First-principles data

compound & space group & system & method & result \\
\hline
Nb₂Na₅Se₈I₅ & #1 & - & r2SCAN+rVV10 & formation energy per atom -0.97 eV atom⁻¹ \\
LiAlS2 & Pna21 & - & r2SCANh & magnetic moment per atom 0.00 μB per atom \\
IrK₂H₆ & #225 & - & r2SCAN & maximum local moment m_max 0.42 μ_B; μ0M 0.09 T; energy of the lowest non-ferromagnetic order relative to the ferromagnetic state 0.0 meV per magnetic atom \\
Mn₂BiYO₆ & #26 & - & r2SCAN & magnetic moment per atom 0.00 μB per atom \\
Al₃ErC₃ & #62 & - & r2SCAN & compression modulus 171 GPa \\
HfBaLi₂Si₂O₈ & #147 & - & HSE06 & formation energy per atom -3.01 eV atom⁻¹ \\
Be₂ScGdSi₂ & #187 & - & r2SCAN & elastic shear modulus 88.7 GPa; Young modulus 205 GPa \\
Al₂ZnSb₂Te & #44 & - & HSEsol & formation energy per atom -0.35 eV atom⁻¹ \\
hollandite-type Ru₄KO₈ & - & - & PBEsol+DMFT at 600 K, paramagnetic & ratio of the DMFT effective mass to the band mass 1.8; coefficient of the T-linear electronic heat capacity per formula unit in DMFT 40.5 mJ/(mol K²); largest DMFT instantaneous local moment m_inst along the spin quantisation axis 1.65 μ_B; max. long-lived local moment mz (DMFT, PM phase) 0.7 μ_B; paramagnetic DMFT band gap 0.0 eV \\
V₂NbKO₈ & #148 & no spin & r2SCAN & cell volume per atom 14.9 Å^3/atom \\
PbMg(CO3)2 & R-3 & - & AFQMC on cohesion (against r2SCAN) & cohesive energy correction ΔE_coh from AFQMC -0.03 eV atom⁻¹ \\
TcKF₆ & #148 & kelvin: 600 & PBEsol+DMFT on the frontier bands at 600 K, paramagnetic & calculated electronic gap of the paramagnetic phase from dynamical mean-field theory applied to the frontier bands 5.6 eV; paramagnetic-state persistent on-site moment (one Cartesian component) from dynamical mean-field theory on the frontier bands 2 μ_B; instantaneous local magnetic moment along one axis from DMFT on the frontier bands 2 μ_B \\